1. Sc2TiMnSi2 (P-4m2), (001)-oriented surface, 14.1 Å thick layer: r²SCAN (remark: doubtful) net magnetic moment μ 0.23 μ_B/atom
2. Y5Pd4Ga (P4/mmm): r²SCAN density of states within about 0.2 eV of the Fermi energy 0.546 states/eV per atom
3. Ta2VMo3 (P4/mmm): r2SCAN+SOC density of states within about 0.2 eV of the Fermi energy 0.706 states/eV per atom
4. Au5Ag2In3 (C2/c), (001)-oriented surface, 5.2 Å thick layer: SOGGA workfunction 4.33 eV
5. Bi2OS2 (Ibam), Mg at the Bi position (Mg(Bi)), 1 out of 12: PBEsol unit-cell parameter a 6.775 angstrom, b 10.79 angstrom, c-axis lattice parameter 5.649 angstrom, average distance from the dopant site to its 2 nearest neighbors 2.048 angstrom, relative variation of the volume per atom -2.760 %
6. V7Ru5 (Cmmm), (010)-oriented surface, 12.6 Å thick layer: LDA workfunction 4.93 eV
7. enargite-type Cu3SbS4, P at the S position (P(S)) (site 2 of 3), 1 out of 16: PBEsol density of states within about 0.4 eV of the Fermi energy 0.346 states/eV per atom
8. Ta2MoSi2C5 (P3m1), Nb at the Ta position (Nb(Ta)) (site 1 of 2), 25% Nb doping: TPSS density of states within about 0.4 eV of the Fermi energy 0.431 states/eV per atom
9. CuMn2Sn2 (Pmma): AM05 density of states within about 0.4 eV of the Fermi energy 0.681 states/eV per atom, DOS spin polarization near E_F -20.95 %, maximum site-projected spin moment 2.897 Bohr magnetons
10. Ir2Rh (P-3m1), (10-10)-oriented surface, 9.3 Å thick layer: HISS workfunction 5.16 eV
11. B2NP (P-4m2), (100) surface, 7.2 Å film: HSE06 conduction band minimum below the vacuum level 4.44 eV
12. Mg6CrWN8 (Cm): mTASK electron effective mass m* 2.32 m_0
13. TiCoAs (Pnma): vdW-DF-cx density of states within about 0.4 eV of the Fermi energy 0.583 states/eV per atom
14. NaMg2AlSe4 (I-42m), (100) surface, 9.4 Å film: SOGGA (remark: doubtful: it includes the strain energy of another functional's geometry) surface energy σ 0.63 J m⁻²
15. monoclinic Cu2SiS3, Cr at the Cu position (Cr(Cu)) (site 1 of 2), 8.33% Cr doping: PBEsol total spin magnetic moment of the cell 5 Bohr magnetons, maximum site-projected spin moment 3.577 Bohr magnetons
16. vanadium(III) oxyfluoride (VOF) (P41212): HSE06 calculated E_gap 2.49 eV